Calculated properties

With DFT-r2SCAN, we obtain for PdPtAgSb (space group F-43m, no. 216) an optical dielectric constant (real part, 633 nm) of 3.0 and an ε2 at 633 nm of 8.1.
With DFT-r2SCAN, we obtain for YIr2Ge2 (space group P4/nmm, no. 129) an optical dielectric constant (real part, 633 nm) of -1.1 and an ε2 at 633 nm of 16.